Relaxed structures from a DFT study of SiH4 adsorbed on Mo(110) precovered with 2.3 (Cp) per nm²

They can include metastable forms and reference structures, such as a clean host or a free molecule. Learned potentials proposed many of the starting structures, and made any amorphous part.

A slab (C20H24Mo100Si), relaxed in rev-vdW-DF2 with the first 50 atoms held:
145
Lattice="13.6343 0 0 -4.5448 12.8545 0 0 0 25" pbc="T T F"
Mo 0 0 6
Mo 2.727 0 6
Mo 5.454 0 6
Mo 8.181 0 6
Mo 10.907 0 6
Mo -0.909 2.571 6
Mo 1.818 2.571 6
Mo 4.545 2.571 6
Mo 7.272 2.571 6
Mo 9.998 2.571 6
Mo -1.818 5.142 6
Mo 0.909 5.142 6
Mo 3.636 5.142 6
Mo 6.363 5.142 6
Mo 9.089 5.142 6
Mo -2.727 7.713 6
Mo 0 7.713 6
Mo 2.727 7.713 6
Mo 5.454 7.713 6
Mo 8.181 7.713 6
Mo -3.636 10.284 6
Mo -0.909 10.284 6
Mo 1.818 10.284 6
Mo 4.545 10.284 6
Mo 7.272 10.284 6
Mo 0.909 1.286 8.226
Mo 3.636 1.286 8.226
Mo 6.363 1.286 8.226
Mo 9.089 1.286 8.226
Mo 11.816 1.286 8.226
Mo 0 3.856 8.226
Mo 2.727 3.856 8.226
Mo 5.454 3.856 8.226
Mo 8.181 3.856 8.226
Mo 10.907 3.856 8.226
Mo -0.909 6.427 8.226
Mo 1.818 6.427 8.226
Mo 4.545 6.427 8.226
Mo 7.272 6.427 8.226
Mo 9.999 6.427 8.226
Mo -1.818 8.998 8.226
Mo 0.909 8.998 8.226
Mo 3.636 8.998 8.226
Mo 6.363 8.998 8.226
Mo 9.089 8.998 8.226
Mo -2.727 11.569 8.226
Mo 0 11.569 8.226
Mo 2.727 11.569 8.226
Mo 5.454 11.569 8.226
Mo 8.181 11.569 8.226
Mo 8.202 0.01 10.442
Mo 10.009 2.575 10.407
Mo 11.785 5.136 10.418
Mo 6.373 5.15 10.413
Mo 1.83 10.304 10.406
Mo -4.537 12.842 10.438
Mo -1.837 12.852 10.438
Mo -0.887 2.566 10.475
Mo 1.832 2.563 10.452
Mo 4.549 2.58 10.459
Mo 7.279 2.575 10.464
Mo 0.897 5.132 10.478
Mo 3.629 5.152 10.48
Mo 9.08 5.157 10.453
Mo -2.721 7.728 10.463
Mo 0.009 7.714 10.455
Mo 2.728 7.722 10.451
Mo 5.461 7.69 10.454
Mo 8.19 7.734 10.45
Mo -3.626 10.281 10.458
Mo -0.918 10.293 10.473
Mo 4.549 10.274 10.482
Mo 7.261 10.284 10.45
Mo 0.914 12.849 10.479
Mo 6.383 12.849 10.452
Mo 8.203 3.809 12.547
Mo 10.894 3.838 12.543
Mo 3.659 8.935 12.548
Mo 9.095 1.222 12.617
Mo 3.658 1.266 12.608
Mo 11.814 1.35 12.576
Mo 5.458 3.84 12.631
Mo -0.008 3.886 12.608
Mo -0.964 6.41 12.577
Mo 4.491 6.404 12.585
Mo 9.067 8.936 12.611
Mo 0.878 8.99 12.572
Mo -0.024 11.574 12.559
Mo 8.18 11.578 12.634
Mo 0.893 1.246 12.695
Mo 6.438 1.254 12.73
Mo 2.63 3.882 12.674
Mo 7.231 6.382 12.655
Mo 9.953 6.416 12.66
Mo -1.74 8.988 12.72
Mo 6.396 8.968 12.679
Mo -2.722 11.538 12.682
Mo 2.703 11.524 12.685
Mo 5.444 11.575 12.683
Mo 1.834 6.48 12.79
H 6.77 3.201 13.779
H 3.773 1.318 14.477
Si 4.096 2.966 14.52
H 2.556 3.702 14.539
C 9.239 0.05 14.647
C 9.127 7.842 14.643
C -0.09 8.609 14.638
C 7.857 8.659 14.631
C 12.933 0.757 14.662
C 8.02 0.935 14.666
C 8.697 6.422 14.717
C -0.971 7.402 14.675
C 6.741 7.69 14.739
C 1.319 8.09 14.698
C 4.186 11.51 14.73
C 6.844 0.037 14.764
C -0.089 6.217 14.761
C -4.093 11.579 14.754
C 8.19 12.152 14.774
C -3.131 12.683 14.812
C 0.696 1.085 14.896
H 12.143 1.477 14.949
C 7.268 6.362 14.905
C 1.294 6.65 14.922
C 2.75 11.525 14.916
H 9.339 5.624 15.108
H 5.757 7.956 15.136
H 4.782 10.693 15.149
H 5.89 0.349 15.197
H -0.441 5.287 15.216
H 2.112 8.687 15.155
H 7.828 9.56 15.249
H 9.765 10.615 15.211
H -2.121 12.564 15.203
H 10.085 0.345 15.274
H 8.048 1.847 15.268
H 6.723 5.517 15.322
H -1.884 7.409 15.274
H 9.933 8.182 15.304
H -0.334 9.473 15.268
H 1.066 1.983 15.39
H 2.183 10.753 15.433
H 7.398 11.728 15.398
H 2.012 6.128 15.556
H 4.277 2.965 16.013

A slab (C20H24Mo100Si), relaxed in rev-vdW-DF2 with the first 50 atoms held:
145
Lattice="13.6343 0 0 -4.5448 12.8545 0 0 0 25" pbc="T T F"
Mo 0 0 6
Mo 2.727 0 6
Mo 5.454 0 6
Mo 8.181 0 6
Mo 10.907 0 6
Mo -0.909 2.571 6
Mo 1.818 2.571 6
Mo 4.545 2.571 6
Mo 7.272 2.571 6
Mo 9.998 2.571 6
Mo -1.818 5.142 6
Mo 0.909 5.142 6
Mo 3.636 5.142 6
Mo 6.363 5.142 6
Mo 9.089 5.142 6
Mo -2.727 7.713 6
Mo 0 7.713 6
Mo 2.727 7.713 6
Mo 5.454 7.713 6
Mo 8.181 7.713 6
Mo -3.636 10.284 6
Mo -0.909 10.284 6
Mo 1.818 10.284 6
Mo 4.545 10.284 6
Mo 7.272 10.284 6
Mo 0.909 1.286 8.226
Mo 3.636 1.286 8.226
Mo 6.363 1.286 8.226
Mo 9.089 1.286 8.226
Mo 11.816 1.286 8.226
Mo 0 3.856 8.226
Mo 2.727 3.856 8.226
Mo 5.454 3.856 8.226
Mo 8.181 3.856 8.226
Mo 10.907 3.856 8.226
Mo -0.909 6.427 8.226
Mo 1.818 6.427 8.226
Mo 4.545 6.427 8.226
Mo 7.272 6.427 8.226
Mo 9.999 6.427 8.226
Mo -1.818 8.998 8.226
Mo 0.909 8.998 8.226
Mo 3.636 8.998 8.226
Mo 6.363 8.998 8.226
Mo 9.089 8.998 8.226
Mo -2.727 11.569 8.226
Mo 0 11.569 8.226
Mo 2.727 11.569 8.226
Mo 5.454 11.569 8.226
Mo 8.181 11.569 8.226
Mo -0.009 0.029 10.428
Mo 4.524 2.544 10.443
Mo 9.981 2.558 10.442
Mo 0.911 5.137 10.449
Mo 6.36 5.13 10.441
Mo 11.798 5.138 10.406
Mo -0.01 7.7 10.444
Mo 5.47 7.697 10.444
Mo 8.172 7.743 10.441
Mo -3.623 10.285 10.45
Mo 1.819 10.292 10.427
Mo 7.291 10.3 10.444
Mo -1.827 12.843 10.449
Mo 3.648 12.83 10.427
Mo 5.434 0.019 10.485
Mo 10.907 0.005 10.453
Mo 1.849 2.556 10.468
Mo 7.263 2.559 10.468
Mo 12.713 2.592 10.464
Mo 3.631 5.138 10.479
Mo 9.097 5.145 10.479
Mo 2.726 7.719 10.493
Mo 10.885 7.723 10.465
Mo -0.889 10.265 10.468
Mo 4.566 10.265 10.466
Mo 9.983 6.478 12.549
Mo -2.691 11.581 12.532
Mo 6.41 1.265 12.557
Mo 9.117 1.307 12.634
Mo 0.856 1.368 12.574
Mo 5.435 3.793 12.611
Mo 0.049 3.876 12.552
Mo 2.678 3.887 12.585
Mo 7.284 6.406 12.601
Mo -0.893 6.462 12.576
Mo 3.632 9.012 12.565
Mo 0.092 11.579 12.558
Mo 2.774 11.568 12.553
Mo 8.174 11.581 12.588
Mo 11.78 1.333 12.671
Mo 8.201 3.81 12.708
Mo 10.932 3.909 12.679
Mo 1.76 6.435 12.726
Mo 4.482 6.482 12.669
Mo -1.806 8.976 12.698
Mo 0.939 9.029 12.725
Mo 6.361 9.004 12.693
Mo 9.082 9.054 12.691
Mo 5.489 11.559 12.672
Mo 3.619 1.253 12.989
H 5.124 3.887 14.403
H 7.392 6.39 14.421
Si 5.989 5.367 14.476
H 4.588 6.387 14.54
C 8.97 2.536 14.649
C -1.086 7.54 14.635
C 8.339 10.488 14.649
C 2.139 1.129 14.742
C 10.17 1.623 14.661
C 11.36 2.511 14.732
C 9.501 3.923 14.739
C 0.134 6.656 14.651
C 7.124 11.368 14.653
H -2.387 11.706 14.75
C -1.828 12.664 14.656
H 1.046 1.339 14.803
C 1.302 7.559 14.776
C -0.59 8.934 14.765
C 7.849 9.099 14.759
C 5.957 10.461 14.759
C 10.935 3.879 14.914
C 6.418 9.105 14.936
C -0.414 12.809 14.879
C 0.844 8.918 14.96
H 0.314 11.989 14.977
C 3.18 2.064 15.091
H 12.322 2.177 15.135
C 4.411 1.334 15.166
H 8.923 4.752 15.154
H 0.106 5.736 15.243
H -1.96 7.231 15.218
H 2.262 7.232 15.189
H 8.462 8.283 15.15
H -1.201 9.724 15.212
H 4.989 10.778 15.161
H 9.204 10.796 15.242
H 10.126 0.745 15.312
H 8.113 2.256 15.27
H 7.154 12.279 15.257
H 3.025 3.11 15.356
H 11.522 4.653 15.406
H 5.838 8.305 15.391
H 5.376 1.73 15.474
H 1.411 9.693 15.475
H 6.138 5.256 15.966

A slab (C20H24Mo100Si), relaxed in rev-vdW-DF2 with the first 50 atoms held:
145
Lattice="13.6343 0 0 -4.5448 12.8545 0 0 0 25" pbc="T T F"
Mo 0 0 6
Mo 2.727 0 6
Mo 5.454 0 6
Mo 8.181 0 6
Mo 10.907 0 6
Mo -0.909 2.571 6
Mo 1.818 2.571 6
Mo 4.545 2.571 6
Mo 7.272 2.571 6
Mo 9.998 2.571 6
Mo -1.818 5.142 6
Mo 0.909 5.142 6
Mo 3.636 5.142 6
Mo 6.363 5.142 6
Mo 9.089 5.142 6
Mo -2.727 7.713 6
Mo 0 7.713 6
Mo 2.727 7.713 6
Mo 5.454 7.713 6
Mo 8.181 7.713 6
Mo -3.636 10.284 6
Mo -0.909 10.284 6
Mo 1.818 10.284 6
Mo 4.545 10.284 6
Mo 7.272 10.284 6
Mo 0.909 1.286 8.226
Mo 3.636 1.286 8.226
Mo 6.363 1.286 8.226
Mo 9.089 1.286 8.226
Mo 11.816 1.286 8.226
Mo 0 3.856 8.226
Mo 2.727 3.856 8.226
Mo 5.454 3.856 8.226
Mo 8.181 3.856 8.226
Mo 10.907 3.856 8.226
Mo -0.909 6.427 8.226
Mo 1.818 6.427 8.226
Mo 4.545 6.427 8.226
Mo 7.272 6.427 8.226
Mo 9.999 6.427 8.226
Mo -1.818 8.998 8.226
Mo 0.909 8.998 8.226
Mo 3.636 8.998 8.226
Mo 6.363 8.998 8.226
Mo 9.089 8.998 8.226
Mo -2.727 11.569 8.226
Mo 0 11.569 8.226
Mo 2.727 11.569 8.226
Mo 5.454 11.569 8.226
Mo 8.181 11.569 8.226
Mo 2.709 0.005 10.438
Mo 10.038 2.573 10.42
Mo 11.792 5.144 10.423
Mo 6.382 5.151 10.415
Mo -0.016 7.7 10.434
Mo 8.189 7.732 10.443
Mo 10.903 7.72 10.449
Mo -3.628 10.284 10.438
Mo 1.806 10.271 10.401
Mo 5.446 0.007 10.468
Mo 8.191 -0.001 10.454
Mo 10.902 0.001 10.462
Mo -0.884 2.564 10.478
Mo 1.848 2.564 10.454
Mo 4.559 2.586 10.469
Mo 7.282 2.567 10.479
Mo 0.901 5.129 10.468
Mo 3.641 5.159 10.472
Mo 9.086 5.151 10.457
Mo 2.707 7.718 10.47
Mo 5.462 7.694 10.457
Mo -0.911 10.294 10.48
Mo 4.55 10.258 10.457
Mo 7.248 10.286 10.451
Mo 9.08 12.841 10.457
Mo 2.718 11.566 12.537
Mo 3.704 1.276 12.618
Mo 9.135 1.272 12.608
Mo 5.481 3.838 12.618
Mo 8.23 3.811 12.552
Mo -0.021 3.884 12.566
Mo 10.925 3.862 12.551
Mo 4.515 6.429 12.568
Mo -0.915 6.462 12.607
Mo 3.661 8.964 12.553
Mo 9.074 8.951 12.597
Mo -0.001 11.615 12.553
Mo 8.203 11.614 12.594
Mo 0.939 1.323 12.681
Mo 11.852 1.26 12.7
Mo 2.647 3.944 12.686
Mo 7.242 6.398 12.657
Mo 9.956 6.433 12.659
Mo 1.757 6.46 12.72
Mo -1.805 8.996 12.659
Mo 0.914 9.039 12.68
Mo 6.399 9.001 12.694
Mo -2.758 11.581 12.671
Mo 6.487 1.224 12.799
Mo 5.409 11.49 12.766
H 6.794 3.195 13.769
H 3.806 1.344 14.488
Si 4.135 2.989 14.514
H 2.61 3.793 14.545
C 0.238 6.717 14.646
C -1.022 7.542 14.644
C 9.134 7.868 14.641
C 7.868 8.692 14.623
C 9.371 11.832 14.626
C 2.663 12.496 14.65
C 9.477 0.424 14.738
C 8.051 0.87 14.673
C 8.699 6.452 14.728
C 6.747 7.728 14.735
C -0.585 8.958 14.726
C 3.614 11.338 14.664
C 8.126 12.677 14.66
C -3.129 12.772 14.74
C 13.121 1.224 14.77
C 1.367 7.673 14.753
C 0.918 1.255 14.93
C 7.269 6.397 14.907
C 0.847 9.017 14.912
C 4.974 11.819 14.899
H 9.338 5.655 15.123
H 5.768 8.003 15.138
H -1.222 9.75 15.137
H 3.311 10.383 15.104
H -2.146 12.482 15.117
H 12.501 2.025 15.185
H 0.257 5.797 15.238
H 2.329 7.393 15.192
H 7.839 9.6 15.235
H 9.387 10.913 15.22
H 10.198 1.052 15.267
H 7.76 1.72 15.298
H 6.721 5.556 15.33
H -1.85 7.202 15.273
H 9.951 8.211 15.285
H 7.299 12.337 15.283
H 1.761 12.438 15.268
H 1.476 2.077 15.371
H 1.361 9.823 15.433
H 5.634 11.317 15.613
H 4.307 3.003 16.008

A slab (C20H24Mo100Si), relaxed in rev-vdW-DF2 with the first 50 atoms held:
145
Lattice="13.6343 0 0 -4.5448 12.8545 0 0 0 25" pbc="T T F"
Mo 0 0 6
Mo 2.727 0 6
Mo 5.454 0 6
Mo 8.181 0 6
Mo 10.907 0 6
Mo -0.909 2.571 6
Mo 1.818 2.571 6
Mo 4.545 2.571 6
Mo 7.272 2.571 6
Mo 9.998 2.571 6
Mo -1.818 5.142 6
Mo 0.909 5.142 6
Mo 3.636 5.142 6
Mo 6.363 5.142 6
Mo 9.089 5.142 6
Mo -2.727 7.713 6
Mo 0 7.713 6
Mo 2.727 7.713 6
Mo 5.454 7.713 6
Mo 8.181 7.713 6
Mo -3.636 10.284 6
Mo -0.909 10.284 6
Mo 1.818 10.284 6
Mo 4.545 10.284 6
Mo 7.272 10.284 6
Mo 0.909 1.286 8.226
Mo 3.636 1.286 8.226
Mo 6.363 1.286 8.226
Mo 9.089 1.286 8.226
Mo 11.816 1.286 8.226
Mo 0 3.856 8.226
Mo 2.727 3.856 8.226
Mo 5.454 3.856 8.226
Mo 8.181 3.856 8.226
Mo 10.907 3.856 8.226
Mo -0.909 6.427 8.226
Mo 1.818 6.427 8.226
Mo 4.545 6.427 8.226
Mo 7.272 6.427 8.226
Mo 9.999 6.427 8.226
Mo -1.818 8.998 8.226
Mo 0.909 8.998 8.226
Mo 3.636 8.998 8.226
Mo 6.363 8.998 8.226
Mo 9.089 8.998 8.226
Mo -2.727 11.569 8.226
Mo 0 11.569 8.226
Mo 2.727 11.569 8.226
Mo 5.454 11.569 8.226
Mo 8.181 11.569 8.226
Mo 2.738 0.004 10.44
Mo 1.812 2.559 10.437
Mo 7.279 2.573 10.433
Mo 12.709 2.552 10.396
Mo 0.902 5.135 10.424
Mo 11.797 5.132 10.44
Mo 9.079 5.177 10.433
Mo 5.459 7.718 10.445
Mo 8.192 7.729 10.444
Mo -0.899 10.284 10.442
Mo 4.545 10.278 10.417
Mo 7.282 10.302 10.41
Mo 0.909 12.838 10.38
Mo 6.346 12.838 10.447
Mo 0.014 0.004 10.48
Mo 8.178 -0.001 10.465
Mo 4.535 2.565 10.476
Mo 9.995 2.578 10.484
Mo 3.614 5.14 10.486
Mo 6.356 5.149 10.478
Mo -2.713 7.705 10.45
Mo 0.004 7.708 10.504
Mo 2.733 7.712 10.496
Mo -3.628 10.28 10.493
Mo 1.842 10.28 10.469
Mo -0.019 3.83 12.51
Mo 6.368 8.997 12.539
Mo 6.394 1.249 12.6
Mo 0.982 1.26 12.567
Mo 3.593 1.322 12.57
Mo 8.184 3.872 12.62
Mo 10.882 3.901 12.558
Mo 9.995 6.436 12.568
Mo 9.08 8.988 12.559
Mo 2.782 11.539 12.553
Mo -0.012 11.563 12.595
Mo 5.498 11.623 12.613
Mo 9.1 1.23 12.747
Mo 11.834 1.35 12.653
Mo 2.659 3.835 12.689
Mo 5.376 3.868 12.657
Mo -0.941 6.372 12.651
Mo 1.762 6.383 12.74
Mo 4.553 6.44 12.724
Mo 7.278 6.48 12.679
Mo -1.803 8.973 12.729
Mo 0.925 9.043 12.683
Mo 3.684 9.01 12.695
Mo -2.668 11.576 12.704
Mo 8.147 11.582 12.666
H 5.006 0.392 13.608
Si 6.849 2.759 14.501
H 5.485 3.795 14.521
H 8.085 3.917 14.48
C 0.897 3.821 14.645
C -0.334 4.645 14.639
C 6.629 8.021 14.634
C 5.389 8.863 14.633
C 6.703 11.925 14.612
C 12.379 0.026 14.688
C 10.432 1.321 14.741
C 0.122 10.633 14.677
C -1.163 11.399 14.657
C 5.439 12.763 14.652
C 2.033 4.754 14.771
C 0.093 6.049 14.758
C 6.177 6.621 14.759
C 4.251 7.941 14.769
C -0.246 9.209 14.768
C -2.253 10.407 14.774
C 11.874 1.367 14.875
C 4.743 6.594 14.947
C 1.53 6.106 14.952
C -1.681 9.089 14.953
H 0.926 2.849 15.146
H -1.246 4.307 15.139
H 8.81 12.602 15.099
H 9.82 2.11 15.188
H 2.984 4.426 15.201
H 6.811 5.828 15.169
H -0.567 6.79 15.216
H 3.304 8.271 15.204
H 7.512 8.365 15.183
H 0.441 8.478 15.204
H 5.374 9.798 15.193
H -3.228 10.646 15.208
H -1.219 12.346 15.2
H 0.968 11.018 15.253
H 6.745 11.041 15.256
H 4.618 12.427 15.295
H 12.418 2.161 15.383
H 4.228 5.811 15.496
H -2.184 8.273 15.469
H 2.027 6.851 15.572
H 6.902 2.647 16.001

A slab (C20H24Mo100Si), relaxed in rev-vdW-DF2 with the first 50 atoms held:
145
Lattice="13.6343 0 0 -4.5448 12.8545 0 0 0 25" pbc="T T F"
Mo 0 0 6
Mo 2.727 0 6
Mo 5.454 0 6
Mo 8.181 0 6
Mo 10.907 0 6
Mo -0.909 2.571 6
Mo 1.818 2.571 6
Mo 4.545 2.571 6
Mo 7.272 2.571 6
Mo 9.998 2.571 6
Mo -1.818 5.142 6
Mo 0.909 5.142 6
Mo 3.636 5.142 6
Mo 6.363 5.142 6
Mo 9.089 5.142 6
Mo -2.727 7.713 6
Mo 0 7.713 6
Mo 2.727 7.713 6
Mo 5.454 7.713 6
Mo 8.181 7.713 6
Mo -3.636 10.284 6
Mo -0.909 10.284 6
Mo 1.818 10.284 6
Mo 4.545 10.284 6
Mo 7.272 10.284 6
Mo 0.909 1.286 8.226
Mo 3.636 1.286 8.226
Mo 6.363 1.286 8.226
Mo 9.089 1.286 8.226
Mo 11.816 1.286 8.226
Mo 0 3.856 8.226
Mo 2.727 3.856 8.226
Mo 5.454 3.856 8.226
Mo 8.181 3.856 8.226
Mo 10.907 3.856 8.226
Mo -0.909 6.427 8.226
Mo 1.818 6.427 8.226
Mo 4.545 6.427 8.226
Mo 7.272 6.427 8.226
Mo 9.999 6.427 8.226
Mo -1.818 8.998 8.226
Mo 0.909 8.998 8.226
Mo 3.636 8.998 8.226
Mo 6.363 8.998 8.226
Mo 9.089 8.998 8.226
Mo -2.727 11.569 8.226
Mo 0 11.569 8.226
Mo 2.727 11.569 8.226
Mo 5.454 11.569 8.226
Mo 8.181 11.569 8.226
Mo 2.744 0.013 10.444
Mo 10.913 0.008 10.427
Mo 4.533 2.599 10.438
Mo 7.263 2.56 10.444
Mo 0.895 5.122 10.439
Mo 9.095 5.163 10.445
Mo -2.696 7.711 10.438
Mo 2.72 7.703 10.409
Mo 4.532 10.265 10.447
Mo 9.991 10.272 10.443
Mo 5.47 0.005 10.466
Mo 1.812 2.572 10.46
Mo 9.979 2.58 10.475
Mo 12.714 2.556 10.452
Mo -1.815 5.136 10.46
Mo 6.385 5.127 10.455
Mo 3.627 5.16 10.461
Mo 0.02 7.71 10.461
Mo 5.47 7.696 10.462
Mo 8.181 7.729 10.465
Mo -0.93 10.299 10.454
Mo 1.798 10.293 10.463
Mo 7.251 10.296 10.476
Mo -4.53 12.84 10.475
Mo 3.655 12.839 10.476
Mo 9.089 1.272 12.544
Mo 5.42 3.852 12.546
Mo 4.602 6.41 12.535
Mo -1.809 8.964 12.545
Mo 0.874 9.046 12.536
Mo 8.167 11.565 12.544
Mo 3.613 1.275 12.618
Mo 6.375 1.282 12.552
Mo 11.814 1.283 12.552
Mo 0.014 3.876 12.63
Mo 9.997 6.403 12.617
Mo 3.657 9.026 12.577
Mo 9.083 9.009 12.551
Mo 0.941 1.252 12.675
Mo 8.149 3.829 12.702
Mo 2.688 3.888 12.67
Mo 10.864 3.876 12.675
Mo -0.866 6.402 12.671
Mo 7.313 6.433 12.712
Mo 1.852 6.476 12.665
Mo 6.326 8.982 12.713
Mo -2.746 11.531 12.699
Mo 2.726 11.527 12.714
Mo -0.009 11.61 12.71
Mo 5.475 11.6 12.715
C 3.761 0.099 14.643
C 1.161 4.189 14.639
C -0.071 5.059 14.64
C 8.847 6.157 14.646
C 4.733 9.228 14.634
C 3.501 10.098 14.632
C 2.544 0.986 14.657
C 2.32 5.115 14.722
C 7.696 5.226 14.749
C 10.084 5.3 14.656
C 0.412 6.461 14.723
C -1.288 11.56 14.739
C 1.372 0.083 14.752
C 9.615 3.895 14.751
C 5.889 10.149 14.76
C 3.976 11.497 14.76
C 8.183 3.877 14.939
C 1.846 6.468 14.905
C -2.721 11.577 14.935
C 5.41 11.501 14.952
H 3.292 4.81 15.125
H -0.2 7.274 15.127
H -0.685 10.737 15.131
H 0.406 0.405 15.156
H 4.62 0.402 15.25
H 10.238 3.09 15.155
H 6.727 5.528 15.159
H 8.853 7.071 15.248
H 4.716 8.311 15.234
H 2.638 9.768 15.219
H 6.848 9.836 15.184
H 3.357 12.294 15.185
H 2.579 1.878 15.288
H 1.144 3.305 15.284
H -0.897 4.746 15.285
H 10.916 5.626 15.286
H 7.628 3.078 15.427
H 2.408 7.264 15.391
H -3.292 10.789 15.423
H 5.966 12.29 15.455
H 0.635 9.261 16.531
H 1.34 11.563 16.875
Si 0.998 10.283 17.558
H 2.172 9.799 18.336
H -0.163 10.494 18.468

A slab (C20H24Mo100Si), relaxed in rev-vdW-DF2 with the first 50 atoms held:
145
Lattice="13.6343 0 0 -4.5448 12.8545 0 0 0 25" pbc="T T F"
Mo 0 0 6
Mo 2.727 0 6
Mo 5.454 0 6
Mo 8.181 0 6
Mo 10.907 0 6
Mo -0.909 2.571 6
Mo 1.818 2.571 6
Mo 4.545 2.571 6
Mo 7.272 2.571 6
Mo 9.998 2.571 6
Mo -1.818 5.142 6
Mo 0.909 5.142 6
Mo 3.636 5.142 6
Mo 6.363 5.142 6
Mo 9.089 5.142 6
Mo -2.727 7.713 6
Mo 0 7.713 6
Mo 2.727 7.713 6
Mo 5.454 7.713 6
Mo 8.181 7.713 6
Mo -3.636 10.284 6
Mo -0.909 10.284 6
Mo 1.818 10.284 6
Mo 4.545 10.284 6
Mo 7.272 10.284 6
Mo 0.909 1.286 8.226
Mo 3.636 1.286 8.226
Mo 6.363 1.286 8.226
Mo 9.089 1.286 8.226
Mo 11.816 1.286 8.226
Mo 0 3.856 8.226
Mo 2.727 3.856 8.226
Mo 5.454 3.856 8.226
Mo 8.181 3.856 8.226
Mo 10.907 3.856 8.226
Mo -0.909 6.427 8.226
Mo 1.818 6.427 8.226
Mo 4.545 6.427 8.226
Mo 7.272 6.427 8.226
Mo 9.999 6.427 8.226
Mo -1.818 8.998 8.226
Mo 0.909 8.998 8.226
Mo 3.636 8.998 8.226
Mo 6.363 8.998 8.226
Mo 9.089 8.998 8.226
Mo -2.727 11.569 8.226
Mo 0 11.569 8.226
Mo 2.727 11.569 8.226
Mo 5.454 11.569 8.226
Mo 8.181 11.569 8.226
Mo 8.208 0.003 10.428
Mo 1.809 2.556 10.444
Mo 4.512 2.564 10.442
Mo 9.991 2.591 10.421
Mo 3.652 5.131 10.44
Mo 6.364 5.142 10.431
Mo -0.013 7.711 10.436
Mo 5.448 7.706 10.435
Mo 8.187 7.729 10.424
Mo 1.82 10.307 10.444
Mo 7.263 10.265 10.441
Mo 9.079 12.849 10.401
Mo 5.453 0.02 10.473
Mo 10.902 0.002 10.476
Mo 7.271 2.551 10.474
Mo 12.713 2.588 10.454
Mo -1.805 5.15 10.451
Mo 0.924 5.135 10.473
Mo 9.1 5.144 10.455
Mo 2.712 7.711 10.489
Mo 10.887 7.722 10.476
Mo -0.891 10.274 10.46
Mo 4.538 10.277 10.452
Mo 9.991 10.302 10.469
Mo -1.813 12.834 10.467
Mo 11.816 1.285 12.526
Mo 0.916 1.315 12.575
Mo 6.34 1.293 12.554
Mo 5.47 3.858 12.6
Mo -0.905 6.433 12.572
Mo 1.779 6.432 12.561
Mo 7.299 6.42 12.594
Mo 10.003 6.45 12.582
Mo -1.85 9.004 12.557
Mo 6.38 9.034 12.597
Mo -2.682 11.545 12.552
Mo 2.722 11.559 12.599
Mo 3.599 1.287 12.694
Mo 9.106 1.301 12.715
Mo 0.012 3.824 12.69
Mo 2.73 3.874 12.694
Mo 8.21 3.853 12.665
Mo 10.914 3.879 12.694
Mo 4.469 6.498 12.666
Mo 0.876 8.983 12.723
Mo 3.583 9.029 12.676
Mo 9.042 8.998 12.707
Mo 5.484 11.537 12.654
Mo 0.034 11.576 12.711
Mo 8.204 11.608 12.673
H 5.62 3.767 14.423
H 7.501 6.279 14.405
Si 5.934 5.484 14.47
H 4.458 6.48 14.513
C 1.92 1.521 14.648
C 10.716 1.915 14.643
C 0.709 2.413 14.644
C 7.562 9.262 14.646
C 9.473 3.889 14.748
C 6.293 10.064 14.655
C 2.829 10.511 14.662
C 1.589 11.361 14.651
C 6.706 11.483 14.735
C 3.092 2.416 14.76
C 8.548 2.733 14.766
C 10.845 3.375 14.822
C 1.213 3.799 14.767
C 2.368 9.106 14.765
C 8.675 10.229 14.752
C 0.444 10.425 14.77
H 11.544 1.255 14.945
C 9.325 1.504 14.874
C 2.646 3.775 14.941
C 8.14 11.561 14.915
C 0.939 9.082 14.963
H 4.06 2.086 15.149
H 3 8.296 15.143
H 1.891 0.599 15.238
H -0.159 2.11 15.234
H 7.544 2.801 15.189
H 0.615 4.615 15.184
H 9.201 4.845 15.198
H 7.597 8.331 15.214
H 9.652 9.96 15.165
H -0.524 10.726 15.182
H 6.054 12.247 15.161
H 1.59 12.287 15.234
H 5.469 9.707 15.281
H 3.671 10.841 15.279
H 3.226 4.571 15.402
H 0.387 8.28 15.449
H 8.666 12.379 15.405
H 9.012 0.665 15.499
H 11.593 3.823 15.478
H 6.021 5.429 15.967
